Calculated properties

FeB4 in Pnnm, (001) surface, 4.5 Å film; r²SCAN (remark: doubtful); DOS within ~0.2 eV of E<sub>F</sub>: 0.394 states/eV per atom
Cd<sub>2</sub>S<sub>3</sub>Se<sub>2</sub>Zn<sub>3</sub> in R3m, rhombohedral; LDA; calculated smallest valence-to-conduction band gap at the same k-point: 1.041 eV
hexagonal close-packed Ag(10-10) surface, 9.9 Å thick film; PBEsol; γ<sub>surf</sub>: 1.01 J/m^2 [experiment: Ag (Fm-3m): mean surface energy = 1.14 J/m²]
Fe<sub>9</sub>Gd<sub>2</sub>Th in R3m, rhombohedral; PET-OMat-S (machine-learned potential); polycrystalline shear modulus in the Voigt-Reuss-Hill approximation: 35.63 GPa; Young's modulus (Voigt–Reuss–Hill average): 94.82 GPa; highest Γ-point phonon frequency of the simulation cell: 257.0 cm-1; excess enthalpy over a mechanical mixture of R-3m ThFe<sub>3</sub> and R-3m GdFe<sub>3</sub>: -15.00 meV atom⁻¹; Poisson's ratio (Voigt–Reuss–Hill average): 0.331; longitudinal wave speed c<sub>L</sub> in a polycrystal: 3.866 km s⁻¹
CdHgSe<sub>2</sub>(110) surface in Pmn2<sub>1</sub>, orthorhombic, 11.4 Å thick film; HSE06; calculated band-gap energy: 1.49 eV
MoS<sub>2</sub>Te<sub>2</sub>V in P3m1, trigonal, neutral Te-on-Mo antisite (Te<sub>Mo</sub>), 24-atom supercell, referenced to the pure elements; PBE+D3(BJ); formation energy E<sub>f</sub>: 4.21 eV
Al8As3PBi4 in R3m; PBE; volume per atom: 27.7 Å^3/atom
C<sub>3</sub>Ge<sub>3</sub>Si<sub>2</sub> in P3m1, trigonal; PBEsol; DOS within ~0.4 eV of E<sub>F</sub>: 0.128 states/eV per atom